DFT results

Formula	Symmetry	Theory	Permittivity at 633 nm (ε1)	Permittivity at 633 nm (ε2)
hexagonal LaCuAl	P-62m	r2SCAN	-2.7	23